Compound & Symmetry & Theory & Result \\
\hline
Ca2PtAl3 & P63/mmc & r²SCAN & average QTAIM charge of Ca 1.31 e; average QTAIM charge of Pt -3.56 e; average QTAIM charge of Al 0.31 e \\
TlBaO2Br & Cmcm & r²SCAN & average QTAIM charge of Tl 1.29 e; average QTAIM charge of Ba 1.63 e; average QTAIM charge of Br -0.67 e; average QTAIM charge of O -1.13 e \\
cubic (H3O)SbF6 & I213 & r2SCAN+rVV10 & average QTAIM charge of Sb 3.42 e; average QTAIM charge of O -1.22 e; average QTAIM charge of H 0.70 e; average QTAIM charge of F -0.72 e \\
tetragonal Sc3Pd12In & P4/mmm & r²SCAN & average QTAIM charge of Sc 1.66 e; average QTAIM charge of Pd -0.49 e; average QTAIM charge of In 0.83 e \\
tetragonal Ca2TiRh5Si2 & P4/mbm & r²SCAN & average QTAIM charge of Ca 1.34 e; average QTAIM charge of Ti 1.46 e; average QTAIM charge of Rh -1.10 e; average QTAIM charge of Si 0.69 e \\
monoclinic C9H15NO7 & P21 & r2SCAN+rVV10 & average QTAIM charge of C 0.27 e; average QTAIM charge of H 0.34 e; average QTAIM charge of O -0.91 e; average QTAIM charge of N -1.15 e \\
cubic Ca6PuO8 & Fm-3m & r2SCAN+U & average QTAIM charge of Ca 1.55 e; average QTAIM charge of Pu 2.22 e; average QTAIM charge of O -1.44 e \\
monoclinic Ag5Mn2Cl12 & C2/m & r2SCAN+U & average QTAIM charge of Ag 0.77 e; average QTAIM charge of Mn 1.47 e; average QTAIM charge of Cl -0.57 e \\